DFT results

compound	system	theory	remark	axial ⁹¹Zr hyperfine coupling b (A∥ = a + 2b) [MHz]
baddeleyite (ZrO₂)	La substituting for Zr (LaZr), charge 0, spin 1/2, about C1 symmetry, nucleus: Zr with 7 O at 2.06 to 2.26 Å, 6.83 Å from the atom with the most spin	DD-PBE0 on HSE06 geometries	a lower, rearranged state exists; the isotropic part lacks core polarization	-0.32